{"compound": "the aqueous cleavage of the Ge-Ge bond of GeH2(OH)-GeH3 (a cluster model of germanium) by HF2⁻", "system": "3 further explicit waters, etchant at 1 mol/L, direct path with no adduct", "method": "r2SCAN-D4/SMD//B3LYP-D4", "remark": "this method missed its lab check; the change with temperature is unreliable; the vibrations don't confirm a saddle; ωB97M-V's barriers for Ge and SiGe are far above those from measured etch rates", "log₁₀(k_TST/s⁻¹) per bond (80 °C, [etchant] = 1 M)": -6.2}